Calculated properties

formula, space group, method, remark, mean electronic relative permittivity, long-wavelength refractive index (mean over directions)
Sn2CaSrTe4, "P2/m, #10", DFT (PBEsol), doubtful, 12.12, 3.482